MGGAC predicts that LiEuBi (P63/mmc) (on the lattice of LiBaBi) has a maximum site-projected spin moment of 6.656 Bohr magnetons.

LDA gives AuAg (P21/m) an average DOS within approximately ±0.2 eV of the Fermi level of 0.251 states/eV per atom.